Calculated properties

At the HSE06 level, the (110) face of AuNi2La2 [Cmmm] (11.3 Å film) shows a theoretical bandgap of 0.00 eV. At the HSE06 level, MoTiSi [Pnma] shows a theoretical bandgap of 0.00 eV.